DFT results

ordered ZnSe0.2Te0.8 (I-4, no. 82)
functional: WC
electron effective mass: 0.08 electron masses

ScGa2YN4 (Pmm2, no. 25)
functional: WC
electron effective mass: 0.25 electron masses

C6H10Se6 (C2, no. 5), P = 6 GPa
functional: r2SCAN+D4
electron effective mass: 1.13 electron masses

h-BN
functional: rSCAN
electron effective mass: 0.54 electron masses

La2AgAuO4 (P-1), +1% uniaxial strain along [010]
functional: r2SCAN
electron effective mass: 0.62 electron masses

MgCdZnSnS4 (I-4)
functional: r2SCAN
electron effective mass: 0.54 electron masses

spinel CdCr2S4 (Fd-3m)
functional: PBEsol
remark: doubtful: the gap is so narrow that the bands may be inverted
electron effective mass: 0.21 electron masses

C5H12N2S (P21/c, no. 14)
functional: r2SCAN+D4
electron effective mass: 3.12 electron masses

K2Sb2TeSe3 (P1, no. 1), in the unit cell of Rb2Sb2TeSe3
functional: LDA
electron effective mass: 0.48 electron masses

ZrSnSi2O8 (I-4, no. 82), (001)-plane biaxial strain: -1.5%
functional: r2SCAN
electron effective mass: 0.52 electron masses

MgZrCoIn (F-43m, no. 216)
functional: LDA
electron effective mass: 1.22 electron masses

Pb4ZnS2Se3 (R-3m, no. 166)
functional: r2SCAN
electron effective mass: 0.23 electron masses

Ag3POS3 (Cm)
functional: r2SCAN
electron effective mass: 0.29 electron masses

Rb2NaLaF6 (I4/m, no. 87)
functional: PBEsol
electron effective mass: 0.51 electron masses

Cs3Rb2AuBiSb (R3m, no. 160)
functional: HSE06
electron effective mass: 0.18 electron masses

MgBi2O4 (C2/m, no. 12)
functional: r2SCAN
electron effective mass: 0.66 electron masses

In4Ga2AlP7 (R3m, no. 160)
functional: PBEsol
electron effective mass: 0.09 electron masses

LiNaAl2Se4 (I-42m, no. 121), in the unit cell of LiAgAl2Se4
functional: HSE06
electron effective mass: 0.23 electron masses

ZnCdSn4O6 (Pm, no. 6), P = 2.5 GPa
functional: PBEsol
remark: doubtful: the gap is so narrow that the bands may be inverted
electron effective mass: 0.70 electron masses

SnWO5 (C2, no. 5), +3% axial strain in the [010] direction
functional: optPBE-vdW
electron effective mass: 1.35 electron masses

Li2MnSnSe4 (I-4, no. 82), (110)-plane biaxial strain: +3%
functional: PBEsol
electron effective mass: 0.87 electron masses

NaHg2GaS4 (Ama2, no. 40)
functional: PBEsol
electron effective mass: 0.07 electron masses

Cs2Na2HfSe4 (C222, no. 21)
functional: PBEsol
electron effective mass: 0.43 electron masses

HSbTe2 (C2/m)
functional: SCAN
remark: doubtful: the gap is so narrow that the bands may be inverted
electron effective mass: 0.33 electron masses

Y2ScGaN4 (C2/m, no. 12)
functional: LAK
electron effective mass: 0.34 electron masses

CdSnO2 (Pmm2, no. 25)
functional: HISS
remark: doubtful
electron effective mass: 0.36 electron masses

α-Bi2Te3, +2.4% strain along [0001], no Poisson relaxation
functional: HSE06+D3
electron effective mass: 0.12 electron masses
experimental value: unstrained Bi2Te3 (tetradymite, R-3m): electron mass 0.58 m_e (density-of-states)

InAl3P2SbAs (Cm, no. 8)
functional: HSE06
electron effective mass: 0.17 electron masses

Cd2Mn2SSe3 (P1, no. 1)
functional: PBEsol
electron effective mass: 0.21 electron masses

beta-quartz SiO2, +1.6% axial strain in the [0001] direction
functional: r2SCAN
electron effective mass: 0.52 electron masses
experimental value: SiO2 (amorphous): electron mass 0.5 m_e (film, tunnelling effective mass, thermally grown thin oxide, Fowler-Nordheim tunnelling)

C10H8BrP3O2 (P21/m, no. 11)
functional: r2SCAN+D3(BJ)
electron effective mass: 2.26 electron masses

CdS (R3m), +3% uniaxial strain along [1-100]
functional: LDA
electron effective mass: 0.12 electron masses
experimental value: unstrained CdS (phase not stated): electron mass 0.21 m_e (weighted average over directions)